With B2GP-PLYP-D3(BJ)//ωB97X-D3(BJ), we obtain for the I-loss channel forming Mn(CO)2⁻ in DEA to gaseous MnI(CO)2 (remark: not checked against measurements; spin-contaminated; a ground state's spin is unsure) a 0 K thermochemical limit for the reaction of 2.45 eV.
With r2SCAN-D4//ωB97X-D3(BJ), we obtain for the gas-phase electron-impact dissociative ionization e + CF3CH2I → CF3⁺ + CH2I + 2e (parent molecule: 1,1,1-trifluoro-2-iodoethane) a 0 K thermochemical limit for the reaction of 12.86 eV.
Calculations on the gas-phase dissociative electron attachment e⁻ + SnMe3Br → SnMe2Br⁻ + CH3 with PBE0-D3(BJ)//ωB97X-D3(BJ) (remark: not checked against measurements) yield a 0 K thermochemical limit for the reaction of 0.56 eV.
Calculations on the gas-phase ion-pair formation e⁻ + Si(NMe2)2(OH) → Si(NMe2)2⁺ + OH⁻ + e⁻ with B2GP-PLYP-D3(BJ)//ωB97X-D3(BJ) (remark: not checked against measurements) yield a 0 K thermochemical limit for the reaction of 9.10 eV.
With PBE0-D3(BJ)//ωB97X-D3(BJ), we obtain for electron-impact dissociative attachment of RuF(CO)3 gas forming Ru(CO)3 and F⁻ (remark: not checked against measurements) a 0 K thermochemical limit for the reaction of 0.91 eV.
Calculations on the gas-phase dissociative ionization e⁻ + GaBr3(PMe3) → GaBr2(PMe3)⁺ + Br + 2 e⁻ with PBE0-D3(BJ)//ωB97X-D3(BJ) (remark: not checked against measurements) yield a 0 K thermochemical limit for the reaction of 9.75 eV.
With CCSD(T)//ωB97X-D3(BJ), we obtain for the gas-phase dissociative electron attachment e⁻ + TaS2 → TaS⁻ + S (remark: not checked against measurements) a 0 K thermochemical limit for the reaction of 3.94 eV.
With r2SCAN-D4//ωB97X-D3(BJ), we obtain for the gas-phase dissociative ionization e⁻ + c-Si5H10 → H9Si5⁺ (SMILES [SiH]1[SiH2][SiH2][SiH2][SiH2]1) + H + 2 e⁻ (parent molecule: cyclopentasilane) (remark: not checked against measurements) a 0 K thermochemical limit for the reaction of 10.31 eV.
Calculations on the gas-phase dissociative electron attachment e⁻ + SnMe3(SiMe3) → SnMe3 + SiMe3⁻ with ωB97M-V//ωB97X-D3(BJ) (remark: not checked against measurements) yield a 0 K thermochemical limit for the reaction of 2.06 eV.
With ωB97M-V//ωB97X-D3(BJ), we obtain for the reaction Ru(CO)3(N2)(g) + e⁻ → Ru(CO)3⁻(g) + N2⁺(g) + e⁻ (remark: not checked against measurements; unsure, as CCSD(T) disagrees) a 0 K thermochemical limit for the reaction of 15.17 eV.
Calculations on the gas-phase dissociative electron attachment e⁻ + In(EtCp)Me2 → In(EtCp)Me⁻ (rearranged) + CH3 with ωB97M-V//ωB97X-D3(BJ) (remark: not checked against measurements) yield a 0 K thermochemical limit for the reaction of 0.76 eV.
With ωB97M-V//ωB97X-D3(BJ), we obtain for the gas-phase dissociative ionization e⁻ + iPr-amd → (CH3)2CHNC(CH3)NC(CH3)2⁺ + H + 2 e⁻ (parent molecule: the neutral radical of the N,N'-diisopropylacetamidinato ligand) (remark: not checked against measurements) a 0 K thermochemical limit for the reaction of 9.16 eV.
With r2SCAN-D4//ωB97X-D3(BJ), we obtain for dissociative electron attachment to gas-phase Y(SH)3 producing Y(SH)2⁻ and SH (remark: not checked against measurements) a 0 K thermochemical limit for the reaction of 2.86 eV.
Calculations on the gas-phase dissociative ionization e⁻ + FeCp(SiH3)(CO)2 → FeCp(CO)2⁺ + SiH3 + 2 e⁻ with PBE0-D3(BJ)//ωB97X-D3(BJ) (remark: not checked against measurements; the double hybrid and the other functionals disagree) yield a 0 K thermochemical limit for the reaction of 9.40 eV.
Calculations on the reaction NbFCl2(g) + e⁻ → NbFCl⁺(g) + Cl⁻(g) + e⁻ with ωB97M-V//ωB97X-D3(BJ) (remark: not checked against measurements) yield a 0 K thermochemical limit for the reaction of 8.83 eV.
Calculations on the gas-phase ion-pair formation e⁻ + Si(nBu)F3 → Si(nBu)F2⁺ + F⁻ + e⁻ with B2GP-PLYP-D3(BJ)//ωB97X-D3(BJ) (remark: not checked against measurements) yield a 0 K thermochemical limit for the reaction of 10.62 eV.